Simulation summary

Task: estimate the DFT-r2SCAN result for Mg3PtN [Pm-3m].
Answer: unscreened plasma energy of free electrons 5.31 eV, lowest plasmon 6.96 eV, sunlight absorbed by an opaque piece 46 %, daylight through a 10 nm film 22 % and mean interband ε2 from 800 to 2500 nm 6.7

Task: estimate the r2SCAN+rVV10 result for Y6GeSb3Se2 [C2/m].
Answer: unscreened plasma energy of free electrons 3.08 eV, least unscreened plasma energy over polarisations 3.03 eV, lowest plasmon 0.82 eV, width of clear window above plasmon 0.17 eV, sunlight absorbed by an opaque piece 62 % and daylight through a 10 nm film 40 %

Q: What does DFT-r2SCAN give for Zr<sub>6</sub>CuC<sub>4</sub> [#63]?
A: The unscreened plasma energy of free electrons is 2.24 eV, the least unscreened plasma energy over polarisations is 1.63 eV, the lowest plasmon is 18.78 eV, the sunlight absorbed by an opaque piece is 50 %, the daylight through a 10 nm film is 34 % and the width of hyperbolic range is 0.00 eV.

Q: What does r2SCAN+rVV10 give for As<sub>3</sub>Se<sub>2</sub> [#166]?
A: The unscreened plasma energy of free electrons is 3.86 eV, the least unscreened plasma energy over polarisations is 3.24 eV, the lowest plasmon is 8.63 eV, the sunlight absorbed by an opaque piece is 54 %, the daylight through a 10 nm film is 25 % and the width of hyperbolic range is 0.00 eV.